[HSE06 hybrid DFT] monoclinic ZrO2 (P21/c), Ir on Zr's site, charge +1, spin 1, about C1 symmetry, nucleus: Ir with 6 O at 1.85 to 2.05 Å, part of the defect and with the most spin (remark: transition-metal guests' couplings missed their lab check; the ground state is unsure; much of the isotropic part may be the PAW potential's error; the PAW potential made test molecules' isotropic parts too large; the orbital term is left out, and may be large; the isotropic part lacks core polarization; in a test radical the isotropic part was over 25% off the all-electron value): isotropic ¹⁹³Ir hyperfine coupling a = -76.2 MHz